DFT results

According to r²SCAN+U, Ruddlesden-Popper Sr₃Fe₂O₆ has a lattice vibrational free energy at 50 K of 54 meV per atom, a lattice vibrational free energy at 100 K of 52 meV per atom, a lattice vibrational free energy at 200 K of 40 meV per atom, a lattice vibrational free energy at 298 K of 21 meV per atom, a lattice vibrational free energy at 600 K of -79 meV per atom and a lattice vibrational free energy at 1000 K of -268 meV per atom.
According to r²SCAN+U, NiAu₂GaO₆ [No. 15] (300 K) has an upper cut-off frequency enclosing 50% of the integrated spectral thermal conductivity κ(ω) for 100 nm grains of 78 cm⁻¹ and an upper cut-off frequency enclosing 90% of the integrated spectral thermal conductivity κ(ω) for 100 nm grains of 165 cm⁻¹.